First-principles data

B3LYP-D4/C-PCM with 12 explicit outer waters run on [Hf(C2O4)3(H2O)2]²⁻ dissolved in water, square antiprismatic, singlet, ligand bound by 6 carboxyl O; ligand, in any protonation state: oxalate finished: average Hf–O(carboxyl) bond length = 2.202 Å, average Hf–O distance to the coordinated water molecules = 2.250 Å, number of solute–outer water hydrogen bonds with the solute as donor = 4, number of solute–outer water hydrogen bonds with the solute as acceptor = 10